First-principles data

The (100) surface of TiFeB2 (Pmn21) (6.0 Å film) was studied in DFT-r2SCAN (remark: not the ground state), where its net spin moment equals 0.38 μ_B/atom.